First-principles data

Ge7 Si4 Sn1 (No. 6) was studied in M06-2X, where its theoretical largest gap near E_F equals 2.789 eV and its theoretical E_gap (HOMO-LUMO) equals 2.789 eV.